First-principles data

| Crystal | Space group | System | Theory | Remark | Result | expt. |
|---|---|---|---|---|---|---|
| Ba2ZrPbO6 (barium zirconium lead oxide) | Fm-3m | - | MACE-MPA-0+D3(BJ) (machine-learned potential) | - | E_f -2.71 eV/atom | - |
| ordered Sc0.125Ga0.125Al0.75N | C2/m | (100) in-plane biaxial strain of +1.5% | GGA-PBEsol | - | a 9.160 Å; b lattice parameter 4.240 Å; length of lattice vector c 8.353 Å; theoretical density 4.469 g/cm3; average nearest-neighbor distance 2.008 Å; shortest Ga nearest-neighbour distance 2.024 Å | - |
| clausthalite (lead(II) selenide) | - | - | GW (G0W0 from LDA) | - | theoretical smallest valence-to-conduction band gap at the same k-point 0.434 eV | smallest direct gap 0.29 eV (rocksalt, 300 K) |
| AgAuNi4Sn4 | Pm | - | DFT-LDA | - | a 5.240 Å; b lattice parameter 4.213 Å; length of lattice vector c 7.311 Å; theoretical density 10.44 g/cm3; average nearest-neighbor distance 2.545 Å; conventional unit-cell parameter β 90.04 deg | - |
| Mn-Fe-Co-Sn compound MnFeCoSn | F-43m | - | r²SCAN | - | density of states within about 0.2 eV of the Fermi energy 1.039 states/eV per atom; mean carrier speed at the Fermi energy 2.649 10⁵ m/s; spin polarization near the Fermi level -51.60 %; highest spin magnetic moment among all atomic sites 3.138 μ_B | - |
| LiSb2 | P21/m | on the lattice of MgSb2 | PBE+D3 | - | theoretical band gap 0.00 eV | - |
| ordered SnS0.5Se1.5 | - | 2D slab | GGA-PBE | doubtful | valence band maximum below the vacuum level 5.96 eV | - |
| LaAgPbSb | P4/nmm | +4.5% biaxial strain in the (110) plane, other dimensions held | GGA-PBE | - | density of states within about 0.2 eV of the Fermi energy 0.644 states/eV per atom; strain energy 36.89 meV per atom; mean in-plane normal stress in the tension-positive convention 4.242 GPa | - |
| MoP2 (molybdenum diphosphide) | P63/mmc | - | vdW-DF | doubtful: it includes the strain energy of another functional's geometry | E_f 0.46 eV/atom | - |
| ordered Hf0.5Ti0.5C | Cm | - | r²SCAN | - | E_f -1.06 eV/atom | - |
| LaAgO3 | Pm-3m | - | r²SCAN | doubtful | density of states within about 0.2 eV of the Fermi energy 0.169 states/eV per atom | - |
| K2NiF4-type potassium tetrafluoromanganate(II) | - | -1.5% [110] uniaxial strain | GGA-PBEsol | - | a 4.160 Å; length of lattice vector c 13.15 Å; theoretical density 3.053 g/cm3; average nearest-neighbor distance 2.224 Å; shortest Mn nearest-neighbour distance 2.080 Å; largest Mn–ligand distance in the first coordination shell 2.103 Å | unstrained K2MnF4 (K2NiF4 type, I4/mmm): density 3 g/cm³ (pycnometry); unstrained K2MnF4 (K2NiF4 type, tetragonal, I4/mmm): a = 4.171, c = 13.259 Å (single crystal, 300 K, neutron diffraction) |